Task: estimate the r²SCAN+rVV10 result for an antimony-for-bismuth substitution (SbBi) in Bi2OS2 in Ibam (on 1 of 12 sublattice sites).
Answer: substitution energy 0.20 eV

Task: estimate the optB88-vdW result for an aluminum-for-mercury substitution (AlHg) (site 1 of 2) in HgCdSe2 in P1 (on 1 of 8 sublattice sites) (remark: doubtful: it includes the strain energy of another functional's geometry).
Answer: substitution energy -1.61 eV

Task: estimate the PET-OMat-S (machine-learned potential) result for Au substituting for Pd in Heusler ScPd2In in Fm-3m (1 in 16).
Answer: substitution energy 0.40 eV

Q: What does optPBE-vdW give for a cadmium-for-copper substitution (CdCu) (site 4 of 5) in Cu8AgPt3 in Pmmm (on 1 of 32 sublattice sites) (remark: doubtful: it includes the strain energy of another functional's geometry)?
A: The substitution energy is 0.00 eV.

Task: estimate the SCAN+rVV10 result for a manganese-for-scandium substitution (MnSc) in NiAs-type scandium monotelluride (on 1 of 18 sublattice sites) (remark: doubtful: it includes the strain energy of another functional's geometry).
Answer: substitution energy 1.53 eV

Q: What does TM give for W substituting for Mg in LiNbO3-type MgTiO3 in R3c (1 in 8) (remark: doubtful: it includes the strain energy of another functional's geometry)?
A: The substitution energy is 5.25 eV.

Q: What does DFT-LDA give for an oxygen-for-nitrogen substitution (ON) (next to 2 In, 3 Sc and 1 Y) in InSc2Y3N6 in Cm (on 1 of 12 sublattice sites) (remark: doubtful: it includes the strain energy of another functional's geometry)?
A: The substitution energy is -2.70 eV.

Task: estimate the HSE result for a zinc-for-aluminum substitution (ZnAl) (next to 3 As and 1 P) in Al3In3PAs5 in Pm (on 1 of 6 sublattice sites) (remark: doubtful: it includes the strain energy of another functional's geometry).
Answer: substitution energy 1.38 eV

Q: What does r²SCAN+SOC give for an aluminum-for-zinc substitution (AlZn) (site 1 of 3) in Zn4La2MgSi3 in C222 (on 1 of 12 sublattice sites)?
A: The substitution energy is 0.35 eV.

Q: What does r²SCAN+D3(BJ)-ATM give for Sb substituting for Te (site 1 of 4) in Cd6HgSe3Te4 in Imm2 (1 in 8) (remark: doubtful: it includes the strain energy of another functional's geometry)?
A: The substitution energy is 1.79 eV.

Q: What does r²SCAN+D3(BJ) give for Bi substituting for Te in RbK2TeH in P4/mmm (1 in 8)?
A: The substitution energy is 2.83 eV.

Q: What does HSE give for Au substituting for Pt in Ti6PtSn in Pm-3 (1 in 4)?
A: The substitution energy is 1.44 eV.

Q: What does r²SCAN give for S substituting for B in HfB2 in P-3m1 (1 in 36)?
A: The substitution energy is 5.25 eV.

Q: What does BEEF-vdW give for a palladium-for-nickel substitution (PdNi) in Al9Ni2Sr in P6/mmm (on 1 of 12 sublattice sites)?
A: The substitution energy is 0.20 eV.

Task: estimate the r²SCAN result for a phosphorus-for-sulfur substitution (PS) (site 4 of 10) in NbZr2Hf2S10 in P3m1 (on 1 of 30 sublattice sites) (remark: doubtful: it includes the strain energy of another functional's geometry).
Answer: substitution energy 2.94 eV

Q: What does GGA-PBEsol give for an aluminum-for-nickel substitution (AlNi) (12-fold site) in Ni12Ti in I4/mmm (on 1 of 24 sublattice sites)?
A: The substitution energy is -1.57 eV.

Task: estimate the optB88-vdW result for a gallium-for-germanium substitution (GaGe) (site 5 of 8) in Sn3Ge8Si3 in Cm (on 1 of 16 sublattice sites) (remark: doubtful: it includes the strain energy of another functional's geometry).
Answer: substitution energy -0.11 eV

Task: estimate the MACE-MPA-0 (machine-learned potential) result for an aluminum-for-niobium substitution (AlNb) in NbHfTe4 in P-3m1 (on 1 of 4 sublattice sites) (remark: doubtful: it includes the strain energy of another functional's geometry).
Answer: substitution energy 0.89 eV

Q: What does rVV10 give for Ga substituting for In in Bi2Te3-type In2Te3 in R-3m (1 in 14)?
A: The substitution energy is 0.24 eV.

Q: What does GGA-PBEsol give for a platinum-for-rhodium substitution (PtRh) in Ga2NiRhSr in I-4m2 (on 1 of 5 sublattice sites)?
A: The substitution energy is -0.35 eV.

Task: estimate the optB86b-vdW result for an yttrium-for-niobium substitution (YNb) in 1T-niobium diselenide (on 1 of 9 sublattice sites) (remark: doubtful: it includes the strain energy of another functional's geometry).
Answer: substitution energy -1.28 eV

Task: estimate the WC result for a tin-for-arsenic substitution (SnAs) in GaPt5As in P4/mmm (on 1 of 4 sublattice sites) (remark: doubtful: it includes the strain energy of another functional's geometry).
Answer: substitution energy 0.06 eV

Task: estimate the rVV10 result for N substituting for S in TiPtSTe3 in P3m1 (1 in 4).
Answer: substitution energy 0.87 eV

Task: estimate the PET-OMat-S (machine-learned potential) result for Li substituting for Co in L12 TaCo3 in Pm-3m (1 in 24).
Answer: substitution energy 1.05 eV